DFT results

SnHgCu2S2Te2 [C2], neutral interstitial Cu (Cu(i)), 32-atom cell
functional: r2SCAN meta-GGA
remark: doubtful: the average over energy may be far from the value at the Fermi level itself, and can even change the other way
density of states within about 0.4 eV of the Fermi level: 0.148 states/eV per atom

Nb4AlSiC2 [P-6m2], As substituting for Si, 1 in 4
functional: r2SCAN+SOC
density of states within about 0.4 eV of the Fermi level: 0.342 states/eV per atom

GaMn4CuSe8 [I-4m2], Ni on the Mn site (NiMn), 1 in 8
functional: r2SCAN meta-GGA
density of states within about 0.4 eV of the Fermi level: 0.349 states/eV per atom
spin polarisation near the Fermi level: 93.03 %
net spin moment of the cell: 28.97 μB
largest spin moment on one atom: 4.113 μB

Sc2CuGa2 [P4/mbm], neutral Ga vacancy, 30-atom cell
functional: r2SCAN meta-GGA
density of states within about 0.4 eV of the Fermi level: 0.599 states/eV per atom